| compound | space group | functional | average volume per atom [Å³/atom] |
|---|---|---|---|
| ZrTa2Mo6 | P-31m | LAK | 17.5 |